First-principles data

orthorhombic Cr$_2$O (space group Pbcn, #60), keeping the Cr$_2$N lattice / DFT (LDA) / density of states within about 0.4 eV of the Fermi level 1.117 states/eV per atom